Compound, System, Functional, Ground-state partial charge on In from Bader analysis [e], "In Bader charge (core-hole state, incl. hole charge) [e]", max–min spread in initial-state In 3d5/2 chemical shifts among like atoms [eV]
bare bixbyite In2O3(111), surface In atom (bonded to 5 O; 0.9 Å below the surface's top heavy atom; one of 12 alike), r2SCAN on r2SCAN+rVV10 geometries, 1.88, 2.29, 0.47